First-principles data

- wurtzite GaP, -2.4% uniaxial strain along [0001]: GGA-PBEsol (remark: doubtful) direction-averaged optical dielectric constant 10.31 [measured: unstrained GaP (cubic, F-43m): electronic permittivity = 9.11]
- B1 MgS: AM05 direction-averaged optical dielectric constant 5.449, direction-averaged n(0) 2.334, linear birefringence (e-ray index minus o-ray index) 0.000 [measured: electronic permittivity = 5.11 (rock-salt), refractive index = 2.271 (B1, at 589 nm)]
- CdHg₂Te₃ in C2, monoclinic: GGA-PBE (remark: doubtful) direction-averaged optical dielectric constant 11.76, direction-averaged n(0) 3.429
- sphalerite-type CdTe, at 4 GPa: GGA-PBEsol (remark: doubtful) direction-averaged optical dielectric constant 8.861 [measured: CdTe (zincblende, F-43m) at ambient pressure: electronic permittivity = 7.2 (300 K)]
- CsAu3PCl in P3m1: GGA-PBE (remark: doubtful) direction-averaged optical dielectric constant 8.857
- Mg₃PSb in P3m1, trigonal, at 4 GPa: GGA-PBEsol (remark: doubtful) direction-averaged optical dielectric constant 11.86, direction-averaged n(0) 3.444
- ordered InCl₀.₅I₀.₅ in P4/mmm, tetragonal: r²SCAN (remark: doubtful) direction-averaged optical dielectric constant 6.168, direction-averaged n(0) 2.483
- Zn₂PI in P3m1, trigonal: GGA-PBEsol (remark: doubtful) direction-averaged optical dielectric constant 7.487, direction-averaged n(0) 2.736
- cubic AlN in F-43m, cubic: DFT-LDA direction-averaged optical dielectric constant 4.594 [measured: electronic permittivity = 4.2 (zinc blende)]
- MgCdSSe in P3m1, trigonal, +2.4% biaxial strain in the (10-10) plane: GGA-PBE (remark: doubtful) direction-averaged optical dielectric constant 5.501, direction-averaged n(0) 2.345
- cubic SrTiO₃, +3% biaxial strain in the (001) plane: GGA-PBE direction-averaged optical dielectric constant 6.315 [measured: unstrained SrTiO3 (Pm-3m): electronic permittivity = 6.1 (from refractive index squared)]
- TlAl₂P₃ in I-4m2, tetragonal: GGA-PBE (remark: doubtful) direction-averaged optical dielectric constant 10.93, direction-averaged n(0) 3.306